Q: What does PBEsol on HSE06 geometries give for C on O's site next to Ti on Hf's site in monoclinic HfO2 in P21/c (charge +1, spin 1/2, on the O site with 3 Hf at a mean 2.08 Å, about C1 symmetry, nucleus: Hf with 6 O at 2.04 to 2.24 Å and 1 C at 2.36 Å, 2.36 Å from the atom with the most spin) (remark: hardly checked against measurements for such a metal; this charge is never the stable one; the isotropic part lacks core polarization)?
A: The isotropic ¹⁷⁷Hf hyperfine coupling a is 11.0 MHz and the axial ¹⁷⁷Hf hyperfine coupling b (A∥ = a + 2b) is 1.77 MHz.